First-principles data

formula  space group  method  result
La3Ni2Sn4  C2/m  r²SCAN  imaginary part of the dielectric constant due to interband transitions at 0.5 eV 35; imaginary part of the dielectric constant due to interband transitions at 0.75 eV 28; imaginary part of the dielectric constant due to interband transitions at 1 eV 28; imaginary part of the dielectric constant due to interband transitions at 1.25 eV 23; imaginary part of the dielectric constant due to interband transitions at 1.5 eV 19; imaginary part of the dielectric constant due to interband transitions at 2 eV 17
Mg4Ni2Sn5  P2/m  r²SCAN  imaginary part of the dielectric constant due to interband transitions at 3 eV 12; imaginary part of the dielectric constant due to interband transitions at 5 eV 4.3
Ir2Ga9  Pc  r²SCAN  imaginary part of the dielectric constant due to interband transitions at 3 eV 26; imaginary part of the dielectric constant due to interband transitions at 5 eV 11
U2Ni21B6  Fm-3m  r²SCAN  imaginary part of the dielectric constant due to interband transitions at 3 eV 15; imaginary part of the dielectric constant due to interband transitions at 5 eV 8.2
ErMgSn  I4/mmm  r²SCAN  imaginary part of the dielectric constant due to interband transitions at 0.5 eV 29; imaginary part of the dielectric constant due to interband transitions at 0.75 eV 27; imaginary part of the dielectric constant due to interband transitions at 1 eV 23; imaginary part of the dielectric constant due to interband transitions at 1.25 eV 20; imaginary part of the dielectric constant due to interband transitions at 1.5 eV 18; imaginary part of the dielectric constant due to interband transitions at 2 eV 16
Sc2WIr5B2  P4/mbm  r²SCAN  imaginary part of the dielectric constant due to interband transitions at 3 eV 21; imaginary part of the dielectric constant due to interband transitions at 5 eV 13
Sr2Ni3PtGe4  P-4m2  r²SCAN  imaginary part of the dielectric constant due to interband transitions at 0.5 eV 68; imaginary part of the dielectric constant due to interband transitions at 0.75 eV 57; imaginary part of the dielectric constant due to interband transitions at 1 eV 36; imaginary part of the dielectric constant due to interband transitions at 1.25 eV 25; imaginary part of the dielectric constant due to interband transitions at 1.5 eV 15; imaginary part of the dielectric constant due to interband transitions at 2 eV 9.8
Mg2Al17  R-3m  r²SCAN  imaginary part of the dielectric constant due to interband transitions at 0.5 eV 259; imaginary part of the dielectric constant due to interband transitions at 0.75 eV 124; imaginary part of the dielectric constant due to interband transitions at 1 eV 78; imaginary part of the dielectric constant due to interband transitions at 1.25 eV 57; imaginary part of the dielectric constant due to interband transitions at 1.5 eV 42; imaginary part of the dielectric constant due to interband transitions at 2 eV 23
Ag3ZnGaAl  P21/m  r²SCAN  imaginary part of the dielectric constant due to interband transitions at 3 eV 9.1; imaginary part of the dielectric constant due to interband transitions at 5 eV 3.2
La5InS4  I4/m  r²SCAN+rVV10  imaginary part of the dielectric constant due to interband transitions at 3 eV 4.2; imaginary part of the dielectric constant due to interband transitions at 5 eV 4.3
SrCa2LaS4  P2/m  r²SCAN  imaginary part of the dielectric constant due to interband transitions at 3 eV 0.24; imaginary part of the dielectric constant due to interband transitions at 5 eV 4.4
ScMgPd2  Fm-3m  r²SCAN  imaginary part of the dielectric constant due to interband transitions at 0.5 eV 46; imaginary part of the dielectric constant due to interband transitions at 0.75 eV 12; imaginary part of the dielectric constant due to interband transitions at 1 eV 5.0; imaginary part of the dielectric constant due to interband transitions at 1.25 eV 2.6; imaginary part of the dielectric constant due to interband transitions at 1.5 eV 1.9; imaginary part of the dielectric constant due to interband transitions at 2 eV 8.8
V2FePd  P4/mmm  r²SCAN  imaginary part of the dielectric constant due to interband transitions at 0.5 eV 70; imaginary part of the dielectric constant due to interband transitions at 0.75 eV 74; imaginary part of the dielectric constant due to interband transitions at 1 eV 58; imaginary part of the dielectric constant due to interband transitions at 1.25 eV 52; imaginary part of the dielectric constant due to interband transitions at 1.5 eV 46; imaginary part of the dielectric constant due to interband transitions at 2 eV 28
TaNb6Mo  Cmmm  r²SCAN  imaginary part of the dielectric constant due to interband transitions at 0.5 eV 79; imaginary part of the dielectric constant due to interband transitions at 0.75 eV 24; imaginary part of the dielectric constant due to interband transitions at 1 eV 13; imaginary part of the dielectric constant due to interband transitions at 1.25 eV 13; imaginary part of the dielectric constant due to interband transitions at 1.5 eV 16; imaginary part of the dielectric constant due to interband transitions at 2 eV 21
Mg3Ni9C2P  P-3m1  r²SCAN  imaginary part of the dielectric constant due to interband transitions at 0.5 eV 66; imaginary part of the dielectric constant due to interband transitions at 0.75 eV 42; imaginary part of the dielectric constant due to interband transitions at 1 eV 38; imaginary part of the dielectric constant due to interband transitions at 1.25 eV 31; imaginary part of the dielectric constant due to interband transitions at 1.5 eV 20; imaginary part of the dielectric constant due to interband transitions at 2 eV 14
Sc2PdSi3  Cm  r²SCAN  imaginary part of the dielectric constant due to interband transitions at 0.5 eV 81; imaginary part of the dielectric constant due to interband transitions at 0.75 eV 65; imaginary part of the dielectric constant due to interband transitions at 1 eV 42; imaginary part of the dielectric constant due to interband transitions at 1.25 eV 32; imaginary part of the dielectric constant due to interband transitions at 1.5 eV 27; imaginary part of the dielectric constant due to interband transitions at 2 eV 19
Ca2Y2Rh3  R-3m  r²SCAN  imaginary part of the dielectric constant due to interband transitions at 0.5 eV 58; imaginary part of the dielectric constant due to interband transitions at 0.75 eV 65; imaginary part of the dielectric constant due to interband transitions at 1 eV 56; imaginary part of the dielectric constant due to interband transitions at 1.25 eV 31; imaginary part of the dielectric constant due to interband transitions at 1.5 eV 18; imaginary part of the dielectric constant due to interband transitions at 2 eV 12
AcHI  R-3m  r²SCAN+rVV10  imaginary part of the dielectric constant due to interband transitions at 0.5 eV 4.1; imaginary part of the dielectric constant due to interband transitions at 0.75 eV 4.5; imaginary part of the dielectric constant due to interband transitions at 1 eV 3.8; imaginary part of the dielectric constant due to interband transitions at 1.25 eV 3.5; imaginary part of the dielectric constant due to interband transitions at 1.5 eV 5.0; imaginary part of the dielectric constant due to interband transitions at 2 eV 14
Ga8Al  P-1  r²SCAN  imaginary part of the dielectric constant due to interband transitions at 0.5 eV 166; imaginary part of the dielectric constant due to interband transitions at 0.75 eV 88; imaginary part of the dielectric constant due to interband transitions at 1 eV 65; imaginary part of the dielectric constant due to interband transitions at 1.25 eV 53; imaginary part of the dielectric constant due to interband transitions at 1.5 eV 46; imaginary part of the dielectric constant due to interband transitions at 2 eV 32
Ir2CuSi  Fm-3m  r²SCAN  imaginary part of the dielectric constant due to interband transitions at 3 eV 10; imaginary part of the dielectric constant due to interband transitions at 5 eV 9.8
BaIrPd2Ga4  R-3m  r²SCAN  imaginary part of the dielectric constant due to interband transitions at 3 eV 7.8; imaginary part of the dielectric constant due to interband transitions at 5 eV 7.4
NbVGaC  P63mc  r²SCAN  imaginary part of the dielectric constant due to interband transitions at 0.5 eV 30; imaginary part of the dielectric constant due to interband transitions at 0.75 eV 29; imaginary part of the dielectric constant due to interband transitions at 1 eV 35; imaginary part of the dielectric constant due to interband transitions at 1.25 eV 20; imaginary part of the dielectric constant due to interband transitions at 1.5 eV 17; imaginary part of the dielectric constant due to interband transitions at 2 eV 18
Ca4RhN  C2/c  r²SCAN  imaginary part of the dielectric constant due to interband transitions at 3 eV 6.2; imaginary part of the dielectric constant due to interband transitions at 5 eV 3.7
Y2Ir3PtGe4  P-4m2  r²SCAN  imaginary part of the dielectric constant due to interband transitions at 3 eV 9.1; imaginary part of the dielectric constant due to interband transitions at 5 eV 8.0